Computed values

Formula & System & Method & Remark & Result \\
\hline
Si vacancy (V_Si) near the SiO$_{2}$/4H-SiC(1$\bar{1}$00) interface & 0.2 Å into the 4H-SiC from interface 2, at a site bonded to 3 C + 1 O & HSE & one site in one model & net spin moment (charge state -2) 2 μB; shortest distance across the vacancy, C-C (charge state -2) 3.27 Å; largest Hirshfeld spin of one atom, on C (charge state -2) 0.58 μB \\
As dangling bond (backed by one Al, one Ga and one In) with added OH near the interface of Al2O3 on As-terminated In0.5Ga0.5As(001) & 1.1 Å into the In0.5Ga0.5As from interface 1, the upper As-terminated (001) face of In0.5Ga0.5As against Al2O3 & HSE & one site in one model; the passivant doesn't stay bonded at the defect; the defect moves or rebonds away from this site & net spin moment (charge state 0) 0.00 μB \\
near-interfacial V_O center in the SiO$_{2}$ (amorphous)/β-Ga$_{2}$O$_{3}$($\bar{2}$01) stack & 3.7 Å into the β-Ga2O3 from interface 1, at a site bonded to 3 Ga & HSE & one site in one model & net spin moment (charge state 0) 0.00 μB; shortest distance across the vacancy, Ga-Ga (charge state 0) 2.58 Å \\
Au on Si's site near the interface of pseudomorphic Si0.75Ge0.25 on Si(001) & 2.0 Å into the Si from interface 1, at a site bonded to 4 Si & HSE & one site in one model & net spin moment (charge state -1) 0.00 μB; length of the Au atom's shortest bond, to Si (charge state -1) 2.386 Å; intrinsic atomic orbital (IAO) charge of the Au atom (charge state -1) 0.65 e \\